DFT results

We ran DFT (r2SCAN) on a Zn atom (bonded to 4 O; 3.78 Å from the defect) at interstitial H (charge +1; as a hydroxyl; nearest metals Zn at 2.2 Å, Zn at 2.3 Å, Zn at 2.5 Å, Zn at 2.8 Å and Zn at 2.9 Å) in amorphous oxide of In and Zn in the atomic ratio 1:5 (remark: such values missed their lab check; a learned potential made the glass) and found that its zinc-67 quadrupolar coupling C_Q is 18.2 MHz and its asymmetry parameter η of the electric field gradient tensor is 0.25.
When a Zn atom (bonded to 5 O and 1 H; to 5 O without the defect; 1.78 Å from the defect) at interstitial H (charge -1; as H on metal; nearest metals Zn at 1.6 Å, Zn at 1.8 Å, Zn at 2.7 Å, Zn at 3.0 Å and Ga at 3.1 Å) in amorphous InGaZnO_x (In/Ga/Zn molar ratio 1/1/4) is calculated with DFT (r2SCAN) (remark: such values missed their lab check; a learned potential made the glass; usually not the lowest form at this charge), the zinc-67 quadrupolar coupling C_Q is 21.0 MHz and the asymmetry parameter η of the electric field gradient tensor is 0.33.
When a Zn atom (bonded to 4 O; 3.45 Å from the defect) at an O vacancy holding one H (charge -1; as H on metal; the missing O was bonded to 1 Ga and 3 Zn; nearest metals Ga at 1.8 Å, Zn at 2.0 Å, Zn at 2.0 Å, Zn at 2.6 Å and In at 3.3 Å) in amorphous InGaZnO_x (In/Ga/Zn molar ratio 1/3/6) is calculated with LAK on r2SCAN geometries (remark: such values missed their lab check; a learned potential made the glass; it may ionize in a larger cell; metals trap two of the electrons, and in HSE06 such forms are almost never as stable as charge +1), the zinc-67 quadrupolar coupling C_Q is 23.3 MHz.
When a Zn atom (bonded to 4 O at 1.91 to 2.05 Å) in amorphous oxide of Ga and Zn in the atomic ratio 1:1 (melt-quench model no. 3, without defects) is calculated with r2SCAN with semicore states (remark: such values missed their lab check; a learned potential made the glass), the zinc-67 quadrupolar coupling C_Q is -25.3 MHz.
We ran HSE06 on r2SCAN geometries on a Zn atom (bonded to 5 O; to 4 O without the defect; 2.90 Å from the defect) at interstitial H (charge -1; as a hydroxyl; nearest metals In at 2.6 Å, Zn at 2.7 Å, In at 2.7 Å, Zn at 2.9 Å and Zn at 2.9 Å) in amorphous oxide of In and Zn in the atomic ratio 1:3 (remark: such values missed their lab check; a learned potential made the glass; it may ionize in a larger cell; metals trap two of the electrons, and in HSE06 such forms are almost never as stable as charge +1; includes a lasting rearrangement of the glass; the sign means little, as η is near 1) and found that its zinc-67 quadrupolar coupling C_Q is -27.7 MHz.
When a Zn atom (bonded to 4 O at 1.98 to 2.04 Å) (the higher in coupling of 2 such) in amorphous oxide of In and Zn in the atomic ratio 1:2 (melt-quench model no. 7, without defects) is calculated with r2SCAN with semicore states (remark: such values missed their lab check; a learned potential made the glass), the zinc-67 quadrupolar coupling C_Q is -10.2 MHz.
When a Zn atom (bonded to 4 O at 1.88 to 2.04 Å) in amorphous InGaZnO_x (In/Ga/Zn molar ratio 2/1/2) (melt-quench model no. 5, without defects) is calculated with r2SCAN with semicore states (remark: such values missed their lab check; a learned potential made the glass), the zinc-67 quadrupolar coupling C_Q is 34.9 MHz.
When a Zn atom (neighbours O at 1.97, 2.00, 2.04, 2.11 and 2.13 Å; nearest metal In at 3.10 Å; 2.47 Å from the defect) at interstitial H (charge +1; as a hydroxyl; nearest metals Zn at 2.3 Å, Zn at 2.5 Å, Zn at 2.8 Å, Ga at 3.1 Å and Zn at 3.1 Å) in amorphous InGaZnO_x (In/Ga/Zn molar ratio 3/1/2) is calculated with LAK on r2SCAN geometries (remark: such values missed their lab check; a learned potential made the glass), the zinc-67 quadrupolar coupling C_Q is 23.2 MHz and the asymmetry parameter η of the electric field gradient tensor is 0.50.